compound & space group & functional & average DOS within approximately ±0.4 eV of the Fermi level [states/eV per atom] \\
\hline
Mg₈Au₃Sn₂ & Cmmm & N12-SX & 0.244 \\